First-principles data

iron phosphide (Fe₂P) (Pnma), (001) slab, 12.9 Å thick layer
functional: DFT-r2SCAN
DOS within ~0.2 eV of EF: 0.655 states/eV per atom
degree of spin polarisation around EF: -33.47 %
max. atomic spin moment ms: 2.701 μB

yttrium zirconium phosphide (Y₂ZrP₃) (I4/mmm), (100) slab, 5.8 Å thick layer
functional: vdW-DF3-opt1
DOS within ~0.2 eV of EF: 0.501 states/eV per atom

TiVCoAl intermetallic, (110) slab, ~8 Å thick, outermost Al replaced by Ga
functional: BEEF-vdW
DOS within ~0.2 eV of EF: 0.730 states/eV per atom
degree of spin polarisation around EF: 23.94 %
max. atomic spin moment ms: 2.095 μB

Mg₃PtPd intermetallic, (001) slab, t_film ≈ 9 Å, surface ∥ parent {110}_tet, Ag replacing the outermost Mg
functional: DFT-PBEsol
DOS within ~0.2 eV of EF: 0.330 states/eV per atom

ScPd₅Zn₄ intermetallic (P4/mmm)
functional: r²SCAN+SOC
DOS within ~0.2 eV of EF: 0.316 states/eV per atom

TiTa2NbC4 (P4mm), (110) surface, 4.4 Å film
functional: DFT-PBEsol
DOS within ~0.2 eV of EF: 0.355 states/eV per atom

Heusler ZrNi₂Ga
functional: DFT-HSE06
DOS within ~0.2 eV of EF: 0.577 states/eV per atom
mean Fermi velocity ⟨vF⟩: 4.159 10⁵ m/s

Nb₂MoCo intermetallic (Fm3̄m), (110) slab, 8.8 Å thick layer
functional: HISS
DOS within ~0.2 eV of EF: 0.484 states/eV per atom
degree of spin polarisation around EF: 32.26 %
max. atomic spin moment ms: 1.903 μB

tantalum cobalt telluride (TaCo₂Te₃) (P2₁/m), 2D slab, 2-layer
functional: SOGGA
DOS within ~0.2 eV of EF: 0.682 states/eV per atom
degree of spin polarisation around EF: -48.35 %
max. atomic spin moment ms: 1.291 μB

LaIrIn2 (Cmcm), (001) surface, 8.1 Å film
functional: DFT-HSE06
DOS within ~0.2 eV of EF: 0.576 states/eV per atom

lithium rhenium oxide (LiReO₃) (R3c), (112̄0) slab, 7.6 Å thick layer
functional: DFT-r2SCAN
DOS within ~0.2 eV of EF: 0.339 states/eV per atom

vanadium tin sulfide (VSn₂S₆) (R3̄), 2D slab, 2-layer
functional: optB86b-vdW
DOS within ~0.2 eV of EF: 0.296 states/eV per atom